HSE06 on r2SCAN geometries run on low-density a-InGaZnO4 model with ρ = 5.53 g·cm⁻³, Zn atom (bonded to 4 O; 2.42 Å from the defect) at interstitial H (charge -1; as a hydroxyl; nearest metals Zn at 2.3 Å, Zn at 2.4 Å, Ga at 3.0 Å, In at 3.0 Å and Zn at 3.0 Å) (remark: such values missed their lab check; a learned potential made the glass; metals trap two of the electrons, and in HSE06 such forms are almost never as stable as charge +1; includes a lasting rearrangement of the glass; the sign means little, as η is near 1) finished: ⁶⁷Zn quadrupole coupling C_Q (eQV_zz/h) = 3.9 MHz